Within DD-PBE0 on HSE06 geometries, a complex of H at an interstitial site and an Al dopant on a Hf site in polar orthorhombic hafnium oxide in Pca2_1 (charge +1, spin 1/2, about C1 symmetry, nucleus: O with 3 Hf at 2.08 to 2.20 Å and 1 O at 2.29 Å, 2.29 Å from the atom with the most spin) (remark: a lower, rearranged state exists; the electron may be partly the host's own) is found to have an isotropic hyperfine interaction with the oxygen-17 nucleus of -48.8 MHz, an electron–nuclear dipolar coupling constant T for ¹⁷O (A∥ = A_iso + 2T) of -53.8 MHz, a ¹⁷O quadrupolar coupling constant CQ of -4.29 MHz and a local spin population from Voronoi analysis of 0.327 electrons.